Simulation summary

Crystal  Symmetry  Method  Result
Sr6Ni5O15  R32  r²SCAN+U  first moment of the normalized strontium partial phonon density of states 134 cm-1; first moment of the normalized nickel partial phonon density of states 333 cm-1; first moment of the normalized oxygen partial phonon density of states 422 cm-1
ZnBaGeSe4  No. 40  r²SCAN+rVV10  first moment of the normalized barium partial phonon density of states 82 cm-1; first moment of the normalized zinc partial phonon density of states 141 cm-1; first moment of the normalized germanium partial phonon density of states 205 cm-1; first moment of the normalized selenium partial phonon density of states 139 cm-1
SnHPO4  No. 14  r²SCAN+rVV10  first moment of the normalized tin partial phonon density of states 109 cm-1; first moment of the normalized hydrogen partial phonon density of states 1566 cm-1; first moment of the normalized phosphorus partial phonon density of states 629 cm-1; first moment of the normalized oxygen partial phonon density of states 491 cm-1
BaCdO2  Pnma  DFT (r2SCAN)  first moment of the normalized barium partial phonon density of states 107 cm-1; first moment of the normalized cadmium partial phonon density of states 125 cm-1; first moment of the normalized oxygen partial phonon density of states 307 cm-1
CrLiCl4  No. 74  r²SCAN+U  first moment of the normalized lithium partial phonon density of states 262 cm-1; first moment of the normalized chromium partial phonon density of states 243 cm-1; first moment of the normalized chlorine partial phonon density of states 191 cm-1
gamma-CuTi-type AgZr  -  DFT (r2SCAN)  first moment of the normalized zirconium partial phonon density of states 157 cm-1; first moment of the normalized silver partial phonon density of states 110 cm-1
Co3NiLa4O12  No. 2  r²SCAN+U  first moment of the normalized lanthanum partial phonon density of states 129 cm-1; first moment of the normalized nickel partial phonon density of states 250 cm-1; first moment of the normalized cobalt partial phonon density of states 302 cm-1; first moment of the normalized oxygen partial phonon density of states 389 cm-1
WPdSrO6  No. 149  DFT (r2SCAN)  first moment of the normalized strontium partial phonon density of states 124 cm-1; first moment of the normalized palladium partial phonon density of states 257 cm-1; first moment of the normalized tungsten partial phonon density of states 168 cm-1; first moment of the normalized oxygen partial phonon density of states 452 cm-1
AlGdO3  No. 167  DFT (r2SCAN)  first moment of the normalized gadolinium partial phonon density of states 126 cm-1; first moment of the normalized aluminum partial phonon density of states 443 cm-1; first moment of the normalized oxygen partial phonon density of states 457 cm-1
InSbSe2  R-3m  r²SCAN+rVV10  phonon band center 87 cm-1; equivalent Debye temperature for the first phonon frequency moment 168 K; widest gap in the phonon density of states 0 cm-1; ZPE 16.3 meV atom⁻¹; isochoric specific heat capacity (298 K) 0.249 J g⁻¹ K⁻¹
VO  Pmmn  r²SCAN+U  first moment of the normalized vanadium partial phonon density of states 260 cm-1; first moment of the normalized oxygen partial phonon density of states 435 cm-1
CaAu2S4O16  No. 12  DFT (r2SCAN)  first moment of the normalized calcium partial phonon density of states 170 cm-1; first moment of the normalized gold partial phonon density of states 149 cm-1; first moment of the normalized sulfur partial phonon density of states 669 cm-1; first moment of the normalized oxygen partial phonon density of states 528 cm-1
ZnTm2BaO5  No. 62  DFT (r2SCAN)  first moment of the normalized barium partial phonon density of states 105 cm-1; first moment of the normalized thulium partial phonon density of states 143 cm-1; first moment of the normalized zinc partial phonon density of states 203 cm-1; first moment of the normalized oxygen partial phonon density of states 386 cm-1
In2SrSe4  No. 66  r²SCAN+rVV10  first moment of the normalized strontium partial phonon density of states 96 cm-1; first moment of the normalized indium partial phonon density of states 125 cm-1; first moment of the normalized selenium partial phonon density of states 136 cm-1
C2H3BF4LiN  No. 14  r²SCAN+rVV10  first moment of the normalized lithium partial phonon density of states 414 cm-1; first moment of the normalized boron partial phonon density of states 908 cm-1; first moment of the normalized carbon partial phonon density of states 750 cm-1; first moment of the normalized nitrogen partial phonon density of states 536 cm-1; first moment of the normalized hydrogen partial phonon density of states 1608 cm-1; first moment of the normalized fluorine partial phonon density of states 346 cm-1
Ru2Eu5O12  No. 12  DFT (r2SCAN)  phonon band center 314 cm-1; equivalent Debye temperature for the first phonon frequency moment 603 K; widest gap in the phonon density of states 8 cm-1; ZPE 58.4 meV atom⁻¹; isochoric specific heat capacity (298 K) 0.332 J g⁻¹ K⁻¹
Zr5Si4  No. 92  DFT (r2SCAN)  first moment of the normalized zirconium partial phonon density of states 176 cm-1; first moment of the normalized silicon partial phonon density of states 303 cm-1
SrIn3  P63/mmc  DFT (r2SCAN)  first moment of the normalized strontium partial phonon density of states 98 cm-1; first moment of the normalized indium partial phonon density of states 77 cm-1
monazite SmPO4  -  DFT (r2SCAN)  first moment of the normalized samarium partial phonon density of states 136 cm-1; first moment of the normalized phosphorus partial phonon density of states 651 cm-1; first moment of the normalized oxygen partial phonon density of states 512 cm-1
CuGeSiP3  No. 8  DFT (r2SCAN)  phonon band center 275 cm-1; equivalent Debye temperature for the first phonon frequency moment 527 K; widest gap in the phonon density of states 41 cm-1; ZPE 51.1 meV atom⁻¹; isochoric specific heat capacity (298 K) 0.493 J g⁻¹ K⁻¹
ZnCu2Ni  No. 123  DFT (r2SCAN)  first moment of the normalized nickel partial phonon density of states 185 cm-1; first moment of the normalized copper partial phonon density of states 176 cm-1; first moment of the normalized zinc partial phonon density of states 175 cm-1
CaO2  C2/c  DFT (r2SCAN)  first moment of the normalized calcium partial phonon density of states 234 cm-1; first moment of the normalized oxygen partial phonon density of states 386 cm-1
CaAu5  F-43m  DFT (r2SCAN)  first moment of the normalized calcium partial phonon density of states 143 cm-1; first moment of the normalized gold partial phonon density of states 79 cm-1
CaZrAs2O8  No. 119  DFT (r2SCAN)  first moment of the normalized calcium partial phonon density of states 268 cm-1; first moment of the normalized zirconium partial phonon density of states 209 cm-1; first moment of the normalized arsenic partial phonon density of states 338 cm-1; first moment of the normalized oxygen partial phonon density of states 464 cm-1
Sr6CaSnB6O18  No. 148  DFT (r2SCAN)  first moment of the normalized strontium partial phonon density of states 134 cm-1; first moment of the normalized calcium partial phonon density of states 226 cm-1; first moment of the normalized tin partial phonon density of states 218 cm-1; first moment of the normalized boron partial phonon density of states 895 cm-1; first moment of the normalized oxygen partial phonon density of states 469 cm-1
W2Ba3O9  No. 167  DFT (r2SCAN)  first moment of the normalized barium partial phonon density of states 92 cm-1; first moment of the normalized tungsten partial phonon density of states 187 cm-1; first moment of the normalized oxygen partial phonon density of states 427 cm-1
Al2Hf6N  No. 225  DFT (r2SCAN)  first moment of the normalized hafnium partial phonon density of states 111 cm-1; first moment of the normalized aluminum partial phonon density of states 245 cm-1; first moment of the normalized nitrogen partial phonon density of states 475 cm-1
PtEu2BaO5  No. 117  DFT (r2SCAN)  first moment of the normalized barium partial phonon density of states 90 cm-1; first moment of the normalized europium partial phonon density of states 127 cm-1; first moment of the normalized platinum partial phonon density of states 156 cm-1; first moment of the normalized oxygen partial phonon density of states 352 cm-1
Mg2SnO4  P4122  DFT (r2SCAN)  first moment of the normalized magnesium partial phonon density of states 336 cm-1; first moment of the normalized tin partial phonon density of states 216 cm-1; first moment of the normalized oxygen partial phonon density of states 460 cm-1
SrSbF5  No. 14  DFT (r2SCAN)  first moment of the normalized strontium partial phonon density of states 135 cm-1; first moment of the normalized antimony partial phonon density of states 158 cm-1; first moment of the normalized fluorine partial phonon density of states 260 cm-1
CoPO4  No. 20  r²SCAN+U  first moment of the normalized cobalt partial phonon density of states 244 cm-1; first moment of the normalized phosphorus partial phonon density of states 612 cm-1; first moment of the normalized oxygen partial phonon density of states 497 cm-1
beta-CsBiS2  P21/c  r²SCAN+rVV10  first moment of the normalized cesium partial phonon density of states 55 cm-1; first moment of the normalized bismuth partial phonon density of states 80 cm-1; first moment of the normalized sulfur partial phonon density of states 186 cm-1